Calculated properties

We ran DFT-HSE06 on intermetallic YNiAl4Sn2 in R-3m and found that its near-Fermi-level density of states (DOS, window half-width ≈ 0.2 eV) is 0.185 states/eV per atom.